Simulation summary

ordered TiSi$_{0.5}$Ge$_{0.5}$ (No. 47) / PBEsol / DOS near E$_F$ (about ±0.4 eV) 0.653 states/eV per atom